Pd at a substitutional site (Pd<sub>C</sub>) in diamond (C) (charge -1, spin 3/2, about Td symmetry, nucleus: Pd with 12 C at 1.87 to 2.58 Å, part of the defect and with the most spin) was studied in HSE06, where its Voronoi atomic spin population ρ equals 0.869 electrons, its atomic s spin population ρ<sub>s</sub> (PAW sphere) equals -0.007 electrons, its p-orbital spin population in the atom's PAW sphere equals 0.198 electrons, its N<sub>d</sub>↑ − N<sub>d</sub>↓ in the atom's PAW sphere equals 0.576 electrons and its f-electron spin density integrated over the atomic PAW sphere equals 0.004 electrons. Within r2SCAN+rVV10, a surface Hf atom (bonded to 4 O, and to F of the adsorbate; 0.6 Å below the adsorbate-free surface's top heavy atom) beside reacted MoF6 (split into F4Mo (on Hf and O) and 2 × F (on Hf)) on bare monoclinic HfO2(001) (coverage 0.95 per nm²) (remark: the surface is metastable, as it has a lower form; other products may be lower) is found to have a min. Hf-O bond distance of 1.87 Å, a longest Hf–O bond length of 2.29 Å and a substrate–adsorbate bond distance d(Hf–F) of 1.93 Å.